Calculated properties

Crystal, Space group, Case, Theory, Result
lithium manganese iodide LiMnI3, R-3, -, r2SCAN+U, "largest atom-resolved magnetic moment 4.64 μB; magnetisation μ_0M 0.00 T; lowest energy among non-FM spin configurations, referenced to FM -1 meV per magnetic atom"
ordered In0.5Al0.5Bi, I-42d, (110) surface, DFT-PBEsol, IP 4.24 eV